DFT results

Bi_5 supported on the 0.25 ML (2×2) phase of hcp-bound O on Ru(0001), most stable three-dimensional or standing geometry by r²SCAN+rVV10 (remark: the slab's magnetism may be an artefact) -> shortest Bi-Bi distance within the cluster 3.11 Å, shortest distance to a surface O atom 2.70 Å, net Bader charge on the cluster 1.20 e, net Hirshfeld spin moment on the cluster 0.0 μB, adhesion energy against the free cluster frozen in this shape (positive if bound) 10.27 eV
a 3-atom Bi cluster on Co(0001), lowest flat-lying form by RPBE -> shortest Bi-Bi distance within the cluster 3.25 Å, shortest distance to a surface Co atom 2.61 Å, net Bader charge on the cluster 0.34 e, net Hirshfeld spin moment on the cluster 0.3 μB, adhesion energy against the free cluster frozen in this shape (positive if bound) 5.54 eV